Simulation summary

formula; space group; system; theory; calculated band gap [eV]; lab value
Br1 Cl5 Rb2 Ti1; I4mm; -; SOGGA; 1.79; -
cadmium cyanamide; R3̄m; (112̄0) surface plane, 8.8 Å film; HSE; 3.34; -
Cu1 Te8 V4; F4̄3m; (001) surface plane, 10.7 Å film; HSE; 0.00; -
Hf1 S4 W1; C2/m; -; rVV10; 0.00; -
Ag2 Au3 Sn2; C2/m; -; r²SCAN; 0.00; -
Pd1 Sn1; P6₃/mmc; -; HSE; 0.00; Pd1 Sn1 (B31, Pnma): band gap 0 eV (a metal, no gap)
ZrNiCuAl; P-6m2; (11-20) surface, 6.2 Å film; HSE; 0.00; -
Pd5Ni2; I4/mmm; -; GGA-PBEsol; 0.00; -
Mn1 Ni1 Rh5 Ta1; Pmmm; -; PBEsol+DMFT; 0.00; -
Mo3 Ta4; C2/m; (100) surface plane, 5.1 Å film; WC; 0.00; -
zinc metasilicate; R3m; -; sX-LDA; 4.02; -
TlBr; P63/mmc; (10-10) surface, 11.6 Å film; HSE; 3.26; bulk TlBr (Pm-3m): band gap 2.8 eV